First-principles data

compound  case  functional  remark  quadrupolar coupling constant of ⁹¹Zr [MHz]  quadrupolar asymmetry parameter η_Q
monoclinic zirconia  Ta–Sc complex (Ta_{Zr}–Sc_{Zr}), charge -1, spin 1/2, about C1 symmetry, nucleus: Zr with 7 O at 2.05 to 2.28 Å, 3.45 Å from the atom with the most spin  HSE06  not checked against measurements  -23.2  0.14